1. AlSb (F-43m): r2SCAN meta-GGA lattice constant a 6.177 Å, density 4.191 g/cm³, mean distance to the nearest neighbour 2.675 Å, shortest distance from Al to another atom 2.675 Å [observed: a = 6.136 Å (sphalerite, 298 K), density 4.26 g/cm³ (cubic, 298 K)]